BaPtCuAl (R3m) by r2SCAN meta-GGA -> energy of formation -0.66 eV/atom
silver lead pyrophosphate (P1̄) by r2SCAN meta-GGA -> energy of formation -1.75 eV/atom
ordered SrIn₀.₅Ga₀.₅ (P4/mmm) by r2SCAN meta-GGA -> energy of formation -0.47 eV/atom
Y₃CoIn (P1̄) by r2SCAN meta-GGA -> energy of formation -0.27 eV/atom